Crystal	System	Functional	Remark	Molecular adsorption energy (negative if bound) [eV]
amorphous HfO₂ with a surface F density of 6.7 nm⁻²	MoO2Cl2 adsorbed on a full inhibitor layer of butanethiol (bound by BuSH + F* → C4H9S* + HF; 4.2 per nm²), less one molecule per cell,, 1.19 nm² of surface per supercell	HSE06-D3(BJ)//r2SCAN+rVV10	not checked against measurements; one patch of a glass that a learned potential made; the slab has a lower form	-1.12